{"compound": "a-Co55B22Fe18Sc5", "method": "DFT (r2SCAN)", "remark": "a learned potential made the glass; this method failed its lab check", "κph at 300 K [W/m·K]": 0.87}
{"compound": "amorphous Fe40B30Co30", "method": "DFT (r2SCAN)", "remark": "a learned potential made the glass; this method failed its lab check", "κph at 300 K [W/m·K]": 0.91}
{"compound": "a-Fe76B12Co12", "method": "DFT (r2SCAN)", "remark": "a learned potential made the glass; this method failed its lab check", "κph at 300 K [W/m·K]": 0.96}
{"compound": "a-Fe71B18Mo11", "method": "DFT (r2SCAN)", "remark": "a learned potential made the glass; this method failed its lab check", "κph at 300 K [W/m·K]": 0.85}
{"compound": "a-Ni48Co29B12Fe11", "method": "DFT (r2SCAN)", "remark": "a learned potential made the glass; this method failed its lab check", "κph at 300 K [W/m·K]": 0.99}
{"compound": "a-Fe68B16Ni12Mo2Si2", "method": "DFT (r2SCAN)", "remark": "a learned potential made the glass; this method failed its lab check", "κph at 300 K [W/m·K]": 0.88}
{"compound": "a-Fe79B14W7", "method": "DFT (r2SCAN)", "remark": "a learned potential made the glass; this method failed its lab check", "κph at 300 K [W/m·K]": 0.81}
{"compound": "amorphous Co66B22W12", "method": "DFT (r2SCAN)", "remark": "a learned potential made the glass; this method failed its lab check", "κph at 300 K [W/m·K]": 0.74}
{"compound": "a-Fe72Co18B10", "method": "DFT (r2SCAN)", "remark": "a learned potential made the glass; this method failed its lab check", "κph at 300 K [W/m·K]": 0.95}
{"compound": "melt-quenched amorphous Ni76Mo14N10", "method": "DFT (r2SCAN)", "remark": "a learned potential made the glass; some cells are partly ordered; this method failed its lab check", "κph at 300 K [W/m·K]": 0.85}
{"compound": "a-Fe70B24Co6", "method": "DFT (r2SCAN)", "remark": "a learned potential made the glass; this method failed its lab check", "κph at 300 K [W/m·K]": 0.92}
{"compound": "a-Fe72B23Cu5", "method": "DFT (r2SCAN)", "remark": "a learned potential made the glass; this method failed its lab check", "κph at 300 K [W/m·K]": 0.89}
{"compound": "a-Ni60B25Fe15", "method": "DFT (r2SCAN)", "remark": "a learned potential made the glass; this method failed its lab check", "κph at 300 K [W/m·K]": 0.92}
{"compound": "amorphous Fe62B26Nb12", "method": "DFT (r2SCAN)", "remark": "a learned potential made the glass; this method failed its lab check", "κph at 300 K [W/m·K]": 0.82}
{"compound": "amorphous Fe67Hf13B10Co10", "method": "DFT (r2SCAN)", "remark": "a learned potential made the glass; this method failed its lab check", "κph at 300 K [W/m·K]": 0.67}
{"compound": "amorphous Fe60Ge40", "method": "DFT (r2SCAN)", "remark": "a learned potential made the glass; some cells are partly ordered; this method failed its lab check", "κph at 300 K [W/m·K]": 0.78}
{"compound": "amorphous Co40B34Fe26", "method": "DFT (r2SCAN)", "remark": "a learned potential made the glass; this method failed its lab check", "κph at 300 K [W/m·K]": 0.85}
{"compound": "a-Zr80Co20", "method": "DFT (r2SCAN)", "remark": "a learned potential made the glass; this method failed its lab check", "κph at 300 K [W/m·K]": 0.62}
{"compound": "a-Fe65B22P13", "method": "DFT (r2SCAN)", "remark": "a learned potential made the glass; this method failed its lab check", "κph at 300 K [W/m·K]": 0.81}
{"compound": "a-Fe80B10Co10", "method": "DFT (r2SCAN)", "remark": "a learned potential made the glass; this method failed its lab check", "κph at 300 K [W/m·K]": 0.97}
{"compound": "a-Fe76B16Zr8", "method": "DFT (r2SCAN)", "remark": "a learned potential made the glass; this method failed its lab check", "κph at 300 K [W/m·K]": 0.80}
{"compound": "amorphous Fe63B22Zr15", "method": "DFT (r2SCAN)", "remark": "a learned potential made the glass; this method failed its lab check", "κph at 300 K [W/m·K]": 0.74}
{"compound": "a-Fe77P23", "method": "DFT (r2SCAN)", "remark": "a learned potential made the glass; this method failed its lab check", "κph at 300 K [W/m·K]": 0.84}
{"compound": "a-Co62B23Zr9Mo6", "method": "DFT (r2SCAN)", "remark": "a learned potential made the glass; this method failed its lab check", "κph at 300 K [W/m·K]": 0.82}
{"compound": "a-Fe72Si15Zr13", "method": "DFT (r2SCAN)", "remark": "a learned potential made the glass; this method failed its lab check", "κph at 300 K [W/m·K]": 0.74}
{"compound": "a-Ni54Co27Zr19", "method": "DFT (r2SCAN)", "remark": "a learned potential made the glass; this method failed its lab check", "κph at 300 K [W/m·K]": 0.81}
{"compound": "a-Co68P19W13", "method": "DFT (r2SCAN)", "remark": "a learned potential made the glass; this method failed its lab check", "κph at 300 K [W/m·K]": 0.69}
{"compound": "a-Co72B12P11Cr5", "method": "DFT (r2SCAN)", "remark": "a learned potential made the glass; this method failed its lab check", "κph at 300 K [W/m·K]": 0.88}
{"compound": "amorphous Ni36Fe33Si17B14", "method": "DFT (r2SCAN)", "remark": "a learned potential made the glass; this method failed its lab check", "κph at 300 K [W/m·K]": 0.85}
{"compound": "amorphous Co74P21Ga5", "method": "DFT (r2SCAN)", "remark": "a learned potential made the glass; this method failed its lab check", "κph at 300 K [W/m·K]": 0.82}
{"compound": "a-Co48Fe30P22", "method": "DFT (r2SCAN)", "remark": "a learned potential made the glass; this method failed its lab check", "κph at 300 K [W/m·K]": 0.85}
{"compound": "amorphous Fe53B33Co14", "method": "DFT (r2SCAN)", "remark": "a learned potential made the glass; this method failed its lab check", "κph at 300 K [W/m·K]": 0.87}